HSE06 run on HfZrO4 [Pc], H_i–Y_Hf center, polar orthorhombic phase, Hf and Zr in alternate (001) planes, charge +1, spin 1/2, about C1 symmetry, nucleus: Zr with 7 O at 2.06 to 2.24 Å, 2.16 Å from the atom with the most spin (remark: the isotropic part lacks core polarization) finished: b(⁹¹Zr) (axial hf coupling, A∥ = a + 2b) = -0.62 MHz
PBEsol run on a single Ti adatom at an A step (with a square microfacet) of Au(111) (remark: the adatom is metastable, as it's lower once it enters or rearranges the surface) finished: adsorption energy difference between the foot of the step and the terrace (step minus terrace, negative if the step is favored) = -1.181 eV
r2SCAN run on ZnTe, Fe_Zn, N↑ − N↓ equivalent to 4 μB at q = 0 and 3 μB at q = -1 (remark: such energies were too low in their lab check) finished: classical (Franck-Condon) emission energy for radiative electron capture at charge 0 = 0.37 eV, E_opt (vertical), electron photoionization to the conduction band from charge -1 = 0.62 eV, vertical emission energy for radiative capture of a hole by the defect in charge state -1 = 1.18 eV, E_abs for hole photoemission to the valence band from q = 0 (vertical) = 1.43 eV
r2SCAN run on amorphous Ga-Zn mixed oxide with a molar Ga-to-Zn ratio of 1:5, Zn atom (bonded to 4 O; 3.58 Å from the defect) at interstitial H (charge -1; as a hydroxyl; nearest metals Zn at 2.5 Å, Zn at 2.5 Å, Zn at 2.8 Å, Zn at 2.9 Å and Ga at 3.0 Å) (remark: such values missed their lab check; a learned potential made the glass; metals trap two of the electrons, and in HSE06 such forms are almost never as stable as charge +1; includes a lasting rearrangement of the glass; the sign means little, as η is near 1) finished: QCC C_Q for Zn-67 = 14.6 MHz, electric-field-gradient (EFG) asymmetry η = 1